| compound | functional | interface energy [J/m²] |
|---|---|---|
| CdS(10-10) covered by VAu2 | r2SCAN | 0.87 |
| N-terminated diamond(111) covered by Ni3Sb | r2SCAN | 3.43 |
| MoSi2 on O-terminated diamond(110) | r2SCAN | -2.28 |
| Si(110) covered by TiP | r2SCAN | 1.37 |